First-principles data

compound & space group & case & method & result \\
\hline
HfTaSnSe6 & Cm & atomically thin sheet, 1-layer-thick film & r2SCAN+D3(BJ) & density of states within about 0.2 eV of the Fermi level 0.233 states/eV per atom \\
AuGaS2 & R-3m & (11-20) facet, film 3.6 angstroms in thickness & HSE06 & computed smallest direct gap 3.613 eV \\
TiCo2Al3 & P4/mmm & (110) facet, film 9.9 angstroms in thickness & r2SCAN & surface energy 2.2 J/m2 \\
Mg2SnSiN4 & I-42m & In_Si defect, 1-in-5 replacement & r2SCAN & lattice constant a 4.548 Å; lattice constant c 9.660 Å; mean distance from the doped site to its 4 nearest neighbours 2.132 Å; change in volume per atom 3.530 % \\